First-principles data

* monoclinic SnGe3SSe3 (Pm): PBEsol calculated density 5.619 g/cc, average distance from each atom to its closest neighbor 2.639 Å, a-axis lattice constant 4.043 Å, cell parameter along the b axis 7.870 Å, unit-cell edge length c 5.625 Å, lattice angle β of the conventional cell 90.60 °
* orthorhombic CsRbBr2F2 (Cmcm): HSE06 calculated density 3.861 g/cc, average distance from each atom to its closest neighbor 2.571 Å, a-axis lattice constant 5.979 Å, cell parameter along the b axis 19.99 Å, unit-cell edge length c 5.992 Å, average nearest-neighbor distance around Rb (CN = 5) 2.949 Å